We ran ωB97M-V/SMD//B3LYP-D4 on the Si-C bond-breaking step in the aqueous etch of Si(OH)F$_2$-CH$_3$ (cluster model of an organosilicate low-k dielectric) by water aided by ethylenediamine (with 3 extra explicit water molecules and 1 M etchant, via an associative route) (remark: this method missed its lab check; the change with temperature is unreliable) and found that its Gibbs free energy of activation ΔG‡ at 80 °C for the greatest climb from the reactants or any previously reached minimum is 151.2 kJ mol⁻¹ and its decadic logarithm of the Eyring–Polanyi rate per bond in s⁻¹ at 80 °C with etchant at 1 mol dm⁻³ is -9.5.

When the aqueous oxidation of the Si-Si bond of SiF3-SiH2BH3⁻ (a cluster model of boron-doped silicon) by H2O2 (3 additional explicit water molecules, 1 M etchant, stepwise oxidation) is calculated with ωB97M-V/SMD//B3LYP-D4 (remark: this method missed its lab check; the change with temperature is unreliable), the Gibbs free energy of activation ΔG‡ at 80 °C for the greatest climb from the reactants or any previously reached minimum is 103.0 kJ mol⁻¹ and the decadic logarithm of the Eyring–Polanyi rate per bond in s⁻¹ at 80 °C with etchant at 1 mol dm⁻³ is -2.4.

We ran ωB97M-V/SMD//B3LYP-D4 on the aqueous cleavage of the Si-N bond of Si(NHSiH$_3$)$_2$(OH)-NHSiH$_3$ (a cluster model of silicon nitride) by the HO$_2$⁻ anion with its O-O bond intact (with 3 extra explicit water molecules and 1 M etchant, via an associative route) (remark: this method missed its lab check; the change with temperature is unreliable; ωB97M-V's Si-N barriers are far below those from measured etch rates) and found that its Gibbs free energy of activation ΔG‡ at 80 °C for the greatest climb from the reactants or any previously reached minimum is 57.9 kJ mol⁻¹ and its decadic logarithm of the Eyring–Polanyi rate per bond in s⁻¹ at 80 °C with etchant at 1 mol dm⁻³ is 4.3.

When the aqueous cleavage of the Si-C bond of Si(OH)3-CH3 (a cluster model of a low-k organosilicate) by water (no further explicit waters, etchant at 1 mol/L, direct path with no adduct) is calculated with ωB97M-V/SMD//B3LYP-D4 (remark: this method missed its lab check; the change with temperature is unreliable), the Gibbs free energy of activation ΔG‡ at 80 °C for the greatest climb from the reactants or any previously reached minimum is 216.7 kJ mol⁻¹, the per-bond log10 TST rate (rate in s⁻¹) in water alone at T = 80 °C is -19.2, the Gibbs free energy of activation ΔG‡ at 160 °C for the greatest climb from the reactants or any previously reached minimum is 225.7 kJ mol⁻¹ and the per-bond log10 TST rate (rate in s⁻¹) in water alone at T = 160 °C is -14.3.

When the aqueous cleavage of the Si-C bond of SiF3-CH2Cl (a cluster model of a low-k film, as made or after a plasma) by HF2⁻ (3 further explicit waters, etchant at 1 mol/L, associative path) is calculated with ωB97M-V/SMD//B3LYP-D4 (remark: this method missed its lab check; the change with temperature is unreliable), the Gibbs free energy of activation ΔG‡ at 80 °C for the greatest climb from the reactants or any previously reached minimum is 86.7 kJ mol⁻¹ and the decadic logarithm of the Eyring–Polanyi rate per bond in s⁻¹ at 80 °C with etchant at 1 mol dm⁻³ is 0.0.

We ran ωB97M-V/SMD//B3LYP-D4 on Ge-Si bond oxidation in an aqueous medium with H$_2$O$_2$ as the oxidizing agent (SiGe represented by a GeH$_2$(SiH$_3$)-SiH$_3$ cluster) (6 additional explicit water molecules, 1 M etchant, stepwise oxidation) (remark: this method missed its lab check; the change with temperature is unreliable; a lower path may exist; ωB97M-V's barriers for Ge and SiGe are far above those from measured etch rates) and found that its Gibbs free energy of activation ΔG‡ at 80 °C for the greatest climb from the reactants or any previously reached minimum is 135.5 kJ mol⁻¹ and its decadic logarithm of the Eyring–Polanyi rate per bond in s⁻¹ at 80 °C with etchant at 1 mol dm⁻³ is -7.2.

We ran ωB97M-V/SMD//B3LYP-D4 on H$_3$PO$_4$-assisted hydrolysis of the Si–N bond in the SiCN cluster model SiF$_3$-N(CH$_3$)$_2$ in aqueous solution (with 3 extra explicit water molecules and 1 M etchant, via an associative route) (remark: this method missed its lab check; the change with temperature is unreliable; rough, as its top isn't a saddle; ωB97M-V's Si-N barriers are far below those from measured etch rates) and found that its Gibbs free energy of activation ΔG‡ at 80 °C for the greatest climb from the reactants or any previously reached minimum is 60.3 kJ mol⁻¹, its decadic logarithm of the Eyring–Polanyi rate per bond in s⁻¹ at 80 °C with etchant at 1 mol dm⁻³ is 3.9, its Gibbs free energy of activation ΔG‡ at 160 °C for the greatest climb from the reactants or any previously reached minimum is 58.4 kJ mol⁻¹ and its decadic logarithm of the Eyring–Polanyi rate per bond in s⁻¹ at 160 °C with etchant at 1 mol dm⁻³ is 5.9.

We ran ωB97M-V/SMD//B3LYP-D4 on the cleavage of the Ta–O bond by HCl in water for the TaO(OH)$_2$-OTaO(OH)$_2$ cluster model of Ta$_2$O$_5$ (3 extra explicit H2O, [preassociated etchant] = 1 M, via initial coordination of the entering group to the metal) (remark: this method missed its lab check; the change with temperature is unreliable; rough, as its top isn't a saddle; the metal has fewer neighbors than in many solids, so may react far more easily than its film; the metal may hold too few waters; ωB97M-V's barriers on metals are below measured ones; forms with a further bridge, which can be much lower, were left out) and found that its effective activation Gibbs energy at 80 °C (maximum rise above the lowest preceding minimum, reactants and off-path minima included) is 64.6 kJ mol⁻¹ and its lg(k/s⁻¹) per bond from Eyring theory at 80 °C and c(preassociated etchant) = 1 mol/L is 3.3.